Calculated properties

crystal  system  theory  remark  per-cell infrared absorption intensity for light polarized normal to the surface [km/mol]
otherwise bare Si(001)-2×1  band of the wag of SiH2 bonded to two Si (one mode per cell) at the reacting site before the step SiH2* → Si* + H2(g) (bridging the two atoms of one dimer (Si and Si)), A_cell = 2.4 nm²  r2SCAN+rVV10  not checked against measurements  0.0